{"compound": "MnCo4", "space_group": "I4/m", "system": "(110) surface, 3.9 Å film", "method": "r²SCAN", "work function [eV]": 4.70}
{"compound": "IrCo2", "space_group": "P-6m2", "system": "(11-20) surface, 6.5 Å film", "method": "HSE06", "remark": "not the ground state; doubtful", "work function [eV]": 4.36}
{"compound": "ScRu2Ga2", "space_group": "P4/mbm", "system": "(100) surface, 7.0 Å film", "method": "r2SCAN+SOC", "work function [eV]": 4.49}
{"compound": "Mg2PdBi", "space_group": "P4/mmm", "system": "(110) surface, 9.3 Å film", "method": "PBEsol", "work function [eV]": 4.02}
{"compound": "Ti-Ru-Ni-Al compound Ti2RuNi2Al5", "space_group": "#123", "system": "(101) surface plane, 5.7 Å slab", "method": "r²SCAN", "work function [eV]": 3.90}
{"compound": "Ca-Mg-Pt-Al compound CaMgPt2Al", "space_group": "#119", "system": "(100) surface plane, 8.2 Å slab", "method": "PBEsol", "work function [eV]": 3.75}
{"compound": "Ti-In compound Ti5In", "space_group": "#38", "system": "(010) surface plane, 5.9 Å slab", "method": "r²SCAN", "remark": "doubtful: the cells may differ in a second way, such as a distortion that only some of them made, so their differences needn't come from the stated change", "work function [eV]": 3.88}
{"compound": "tantalum molybdenum chromium nitride Ta2MoCrN4", "space_group": "#187", "system": "(11-20) surface plane, 7.1 Å slab", "method": "r2SCAN+rVV10", "work function [eV]": 4.21}
{"compound": "inverse Heusler Fe2CoGe", "system": "(110) surface plane, 4.0 Å slab", "method": "PBEsol", "work function [eV]": 4.69}
{"compound": "MgNi4Ga3", "space_group": "R-3m", "system": "(10-10) surface, 3.6 Å film", "method": "HSE06", "work function [eV]": 3.83}
{"compound": "Pd-Cu-In compound Pd8CuIn2", "system": "(100) surface slab, slab thickness of about 13 Å, indexed in the ordered cell, In atoms nearest the surface replaced with Ag", "method": "r²SCAN", "work function [eV]": 4.62}
{"compound": "Pt3Ga", "system": "(101) film, about 9 Å thick, with Co for the outermost Pt", "method": "r²SCAN", "work function [eV]": 4.85}
{"compound": "In4AlP2Sb3", "space_group": "#44", "system": "(010) surface plane, 6.6 Å slab", "method": "WC", "remark": "doubtful", "work function [eV]": 4.48}
{"compound": "Rh-Pt-In compound RhPt3In", "system": "(001) surface slab, ~8 Å thick ({110} of the parent tetragonal lattice), outermost In replaced by Ga", "method": "PBEsol", "work function [eV]": 5.29}
{"compound": "Ta-Nb-W-Mo compound TaNb2W2Mo", "space_group": "#38", "system": "(010) surface plane, 6.8 Å slab", "method": "HSE06", "work function [eV]": 4.82}
{"compound": "barium gold oxide Ba2AuO4", "space_group": "#139", "system": "(001) surface plane, 12.9 Å slab", "method": "HSE06", "remark": "doubtful", "work function [eV]": 3.10}
{"compound": "CsCl-type HfRu", "system": "(110) surface plane, 9.1 Å slab", "method": "r²SCAN", "work function [eV]": 4.48}
{"compound": "ordered ZrIn0.5Al0.5", "space_group": "#123", "system": "(110) surface plane, 6.5 Å slab", "method": "r²SCAN", "work function [eV]": 3.81}
{"compound": "Ba-Zn-Ga compound BaZn3Ga", "space_group": "#107", "system": "(100) surface plane, 6.7 Å slab", "method": "HSE12s", "work function [eV]": 3.19}
{"compound": "HfZrCuSi4", "system": "(001) film, about 7 Å thick (on the ordered crystal's own axes), with Au for the outermost Cu", "method": "HSE06", "work function [eV]": 4.46}
{"compound": "Sr-Ag-In-Sn compound SrAgIn2Sn", "space_group": "#107", "system": "(100) surface plane, 9.2 Å slab", "method": "BEEF-vdW", "work function [eV]": 3.91}
{"compound": "Y3AsS2", "space_group": "#164", "system": "(11-20) surface plane, 5.9 Å slab", "method": "r²SCAN", "work function [eV]": 2.85}
{"compound": "Ba-Pt-Pd-Ga compound Ba2PtPdGa6", "space_group": "#166", "system": "(11-20) surface plane, 6.5 Å slab", "method": "WC", "work function [eV]": 3.37}
{"compound": "Zr6CO2", "space_group": "#162", "system": "(10-10) surface plane, 19.5 Å slab", "method": "HSE06", "work function [eV]": 3.02}